Simulation summary

intermetallic Y2Ni in C2/m / r2SCAN / shear modulus G: 25 GPa / Young's modulus of elasticity: 66 GPa
SrRh2O4 (strontium rhodium oxide) in Pmmn / r2SCAN / D_calc: 6.33 g/cc / energy above the lowest-energy combination of other phases: 5 meV per atom / cohesion energy: 5.03 eV/atom
CaSiP2 in P41212, gap: HSE06, wavelength: 589, thickness: 500 / r2SCAN with independent particles and HSE06's gap, where absorption reaches 1 per μm (remark: 0.59 eV above the gap) / photon energy at which the absorption coefficient reaches 1 μm⁻¹: 2.31 eV
Cu3GeSe4 in Pmn21 / r2SCAN / net magnetization: 0.00 Bohr magnetons per atom
Na2Ti12O25 (sodium titanium oxide) in P1 / r2SCAN+U / V/N: 12.4 Å3/atom
Cs2Zn3S4 (cesium zinc sulfide) in Ibam / the study of doping limits (r2SCAN, against HSE06's band edges) / depth of the n-type pinning level below the bottom of the conduction band: 0.88 eV / p-type dopability limit above the valence band edge: 0.61 eV / max(n-type doping limit below CBM, p-type doping limit above VBM): 0.88 eV
CuBSeS in Cc / r2SCAN / D_calc: 4.99 g/cc / energy above the lowest-energy combination of other phases: 35 meV per atom / cohesion energy: 4.20 eV/atom
MgSiO3 in Pbcn, interstitial Ru (Ru_i) / r2SCAN, against HSE06's band edges / donor ionization energy: 1.99 eV / depth ΔE of the deepest defect level from the closer of E_c and E_v: 3.22 eV / energy of the defect's acceptor level (E_VBM = 0): 4.64 eV
rutile-type IrO2, (101) surface / r2SCAN / work function φ: 5.33 eV
1T-PtS2 / r2SCAN+rVV10 / E_f(V_S) at the surface: 2.01 eV
Na4Mn2Si3O10 in C2/c, neutral O monovacancy (V_O), μ_O at the O-rich limit / r2SCAN+U / defect formation energy: 5.89 eV
intermetallic YAg4Cd8 in I4/mmm / r2SCAN+rVV10 / V/N: 20.2 Å3/atom
intermetallic Ni7Ga3 in C2/m / r2SCAN (remark: the magnetic order is undecided) / largest local moment: 0.25 μB / saturation magnetization: 0.00 T / unsigned degree of spin polarisation at E_F: 0.00 % / energy of the lowest non-ferromagnetic order relative to the ferromagnetic state: -3 meV per magnetic atom
Cs2WO4 (cesium tungsten oxide) in Pnma, (001) surface / r2SCAN+rVV10 / specific surface energy: 0.30 J m⁻²
Hf6NiSb2 (hafnium nickel antimonide) in P-62m, (10-10) surface, NSP calculation / r2SCAN / work function φ: 4.10 eV
wolframite-type ScNbO4, gap: G0W0, wavelength: 589, thickness: 500 / r2SCAN with independent particles and G0W0's gap / spread in the absorption edge across light polarizations: 0.14 eV / linear absorption coefficient at a wavelength of 589 nm: 0.00 per μm / theoretical maximum solar cell efficiency for a film 500 nm thick: 0.0 % / ε_∞ (IPA): 4.51 / reciprocal dispersive power: 34.7
CuMg2AlSe4 (copper magnesium aluminum selenide) in I-4 / r2SCAN+rVV10 / D_calc: 4.00 g/cc / energy above the lowest-energy combination of other phases: 26 meV per atom / cohesion energy: 3.87 eV/atom
MgSnSb2 (magnesium tin antimonide) in I-42d / HSEsol / formation energy per atom: -0.19 eV/atom
CuScSnS3 (copper scandium tin sulfide) in Cmc21 / HSE06+D3 / formation energy per atom: -1.17 eV/atom
Ba2Ru7O18 (barium ruthenium oxide) in P-1, interstitial Na (Na_i) / r2SCAN / relaxation volume of one Na interstitial: 13.4 Å^3 / net cell magnetic moment change ΔM for one added Na atom: 0.32 μB
K2PtTe2 (potassium platinum telluride) in Immm / HSE06 / theoretical energy gap: 1.52 eV
SrAlSiH in P3m1, (0001) surface / r2SCAN+rVV10 (remark: may be polar) / specific surface energy: 0.93 J m⁻²
In2HfO5 in Pnma / r2SCAN / formation energy per atom: -2.47 eV/atom
thortveitite-type In2Ge2O7 in C2/m / HSE06 with spin-orbit coupling where it matters, over all directions / electron band mass: 0.28 m₀
Pt5InSi (platinum indium silicide) in P4/mmm / r2SCAN / bulk modulus B: 221 GPa
NaCuMgTe2 (sodium copper magnesium telluride) in P2/m / r2SCAN+rVV10 / net magnetization: 0.00 Bohr magnetons per atom
Y4P3Se in I4/mmm / r2SCAN / V/N: 23.1 Å3/atom
LiLa2S3 (lithium lanthanum sulfide) in C2/m / r2SCAN / D_calc: 4.36 g/cc / energy above the lowest-energy combination of other phases: 64 meV per atom / cohesion energy: 5.23 eV/atom / DOS at the Fermi level: 0.40 per eV per atom
TiSnO4 (titanium tin oxide) in Cmmm / HSE06 (on a learned potential's structures, which DFT didn't relax again where its forces were small, with any size correction from that potential's own relaxations, and in HSE06's lattice) (remark: here with no correction for the supercell's size) / V_O diffusion barrier E_mig for transport in all three directions at the HSE06 level: 2.00 eV
Pt3ZrC32S16F48 in P-1 / r2SCAN+D4 / net magnetization: 0.00 Bohr magnetons per atom
AcNbO4 (actinium niobium oxide) in I41/a / HSE06 / V/N: 15.2 Å3/atom
defect chalcopyrite ZnGa2Se4 in I-4 / the study of doping limits (r2SCAN+rVV10, against HSE06's band edges) / depth of the n-type pinning level below the bottom of the conduction band: 0.52 eV / p-type dopability limit above the valence band edge: 0.64 eV / max(n-type doping limit below CBM, p-type doping limit above VBM): 0.64 eV